Computed values

At the HSE06 level, Zn<sub>2</sub>AuInO<sub>4</sub> in P6<sub>3</sub>/mmc, #194 shows a computed band gap of 1.28 eV.

According to r2SCAN+rVV10, Zr<sub>2</sub>Te<sub>5</sub> in C2/m, #12 has a volume of 32.3 Å³ per atom.

At the r2SCAN level, SrTiN2 in P21/c shows a volume of 16.1 Å³ per atom.

According to r2SCAN, Au<sub>4</sub>MoO<sub>4</sub> in P2<sub>1</sub>/c, #14 has a formation energy of -0.88 eV per atom.

According to PBEsol, FeNi<sub>2</sub>Ge<sub>2</sub>As in Pnma, #62 has a density of 8.34 g/cm³, an energy above competing phases of 28 meV/atom and a states at Fermi level of 0.34 per eV per atom.

At the r2SCAN+rVV10 level, SiTeSe in I212121 shows a net magnetic moment of 0.00 μB per atom.

At the r2SCAN level, diamond (carbon) shows a density of 3.54 g/cm³ and a cohesive energy of 7.50 eV/atom. Experimentally, C (Fd-3m) has a density of 3.51 g/cm³ (diamond, 298 K, type I) and a cohesive energy of 715 kJ/mol (cubic (diamond), atomization energy from thermochemical data at 298 K).

According to r2SCAN, cubic silicon nitride (311) (remark: may be polar) has a surface energy of 3.17 J/m². Experimentally, Si3N4 (phase not stated) has a mean surface energy of 1.8 J/m² (clean powder surface).

At the r2SCAN level, ReFeNi<sub>2</sub> in P-1, #2 shows a formation energy of -0.04 eV per atom.

At the PBEsol level, YFeC in P42/mmc shows a bulk modulus of 141 GPa.

At the r2SCAN level, HfCo<sub>3</sub>B<sub>2</sub> in P6/mmm, #191 shows a shear modulus of 176 GPa and a Young's modulus of 435 GPa.

According to r2SCAN, MoPdAg2 in P21/m has a formation energy of -0.01 eV per atom.

According to r2SCAN+rVV10, GeSiN2S in R-3m has a volume of 12.7 Å³ per atom.

At the r2SCAN+U level, LaMnF<sub>6</sub> in P2<sub>1</sub>/c, #14 shows a formation energy of -3.61 eV per atom.

At the r2SCAN+rVV10 level, SbB<sub>2</sub>O<sub>3</sub>F<sub>3</sub> in P1, #1 shows a shear modulus of 24 GPa and a Young's modulus of 59 GPa.

At the r2SCAN+U level, NiPtGeO<sub>5</sub> in P-1, #2 shows a density of 8.40 g/cm³ and an energy above competing phases of 79 meV/atom.

According to r2SCAN, MnPdGe<sub>2</sub> in Pmc2<sub>1</sub>, #26 has a net magnetic moment of 0.00 μB per atom.

According to r2SCAN+rVV10, MgSO<sub>3</sub>·5H<sub>2</sub>O in P1, #1 has a formation energy of -1.32 eV per atom.

According to r2SCAN, Li<sub>2</sub>Ru<sub>2</sub>Ge<sub>2</sub>B in I4mm, #107 has a formation energy of -0.26 eV per atom.

According to r2SCAN, MnFe4C3 in Cmcm has a computed band gap of 0.00 eV.

According to r2SCAN, Sc<sub>2</sub>TiIr<sub>5</sub>B<sub>2</sub> in P4/mbm, #127 has a net magnetic moment of 0.00 μB per atom.

According to DD-r2SCANH with spin-orbit coupling, alpha-Bi2O3 in P21/c has an excess of the least direct gap over the band gap by DD-r2SCANH of 0.16 eV.

At the HSE06+D3 level, K13Cu15Te14 in P3 shows a formation energy of -0.65 eV per atom.

According to HSE06, alpha-lithium aluminum hydride has a computed band gap of 5.73 eV.